Computed values

When epsilon-Ag3Sn (space group Pmmn) (-0.75% uniaxial strain along [010]) is calculated with r2SCAN+SOC (remark: doubtful), the density of states within about 0.2 eV of the Fermi level is 0.253 states/eV per atom.
We ran rSCAN on B2 VRu (under biaxial strain of -1% in the (111) plane) and found that its density of states within about 0.2 eV of the Fermi level is 1.528 states/eV per atom, its mean Fermi velocity is 3.185 10⁵ m/s, its energy relative to the unstrained cell is 3.579 meV/atom and its mean in-plane stress, positive in tension is -4.150 GPa.
When InSb<sub>3</sub>P<sub>2</sub>As<sub>2</sub> (space group Cm) (fixed InGa<sub>3</sub>P<sub>2</sub>As<sub>2</sub> cell) is calculated with DFT (r2SCAN), the density of states within about 0.2 eV of the Fermi level is 0.315 states/eV per atom.
We ran hybrid DFT (HSE06) on TaAu (space group Cmme) and found that its density of states within about 0.2 eV of the Fermi level is 0.562 states/eV per atom and its mean Fermi velocity is 6.084 10⁵ m/s.